{"formula": "loss of one H atom from adsorbed CH3CH2CH3 to the surface, forming CH3CHCH3* and H*, on Al-terminated NiAl(100)", "xc": "rev-vdW-DF2", "remark": "not checked against measurements", "reaction energy with each species adsorbed separately [eV]": -0.56}